Simulation summary

According to DFT-PBEsol, monoclinic potassium hydrogen sulfide (Cc, monoclinic) has a mean atomic volume of 30.7 Å^3/atom.
According to r2SCAN+rVV10+SOC, Y substituting for La in LaRuPdSi2 (I-4m2) (1 in 9) (remark: doubtful: it includes the strain energy of another functional's geometry) has a substitutional energy of -0.21 eV.
According to DFT-HSE06, a neutral Ir vacancy defect in rhombohedral Ir2 Pt1 Sc4 (R3̄m, rhombohedral) (relative to the pure elements, supercell of 28 atoms) (remark: doubtful: it includes the strain energy of another functional's geometry) has a formation energy of 3.00 eV.
According to DFT-r2SCAN, a (001) slab of tetragonal Mo1 Ta2 (P4/nmm, tetragonal) (film thickness 9.8 Å) has a work function Φ of 4.20 eV.
According to DFT-PBEsol, hexagonal Fe3 Ru1 Ta2 (P6₃/mmc, hexagonal) has a computed band gap of 0.00 eV.
According to MS0, a sheet of WMo2Se3Te3 (Cm) (1 layer) (remark: doubtful: it includes the strain energy of another functional's geometry) has a ΔEf of -0.38 eV per atom.
According to DFT-HSE06, rhombohedral Hf4 La1 O14 Y3 (R3̄m, rhombohedral) has a computed band gap of 5.22 eV.
At the MS-PBEl level, Zn-site Fe in orthorhombic silver tetraiodozincate (Pmn2₁, orthorhombic) (1-in-4 replacement) shows a computed maximum bandgap in the neighbourhood of the Fermi energy of 0.957 eV and a computed electronic gap between occupied and empty levels of 0.957 eV.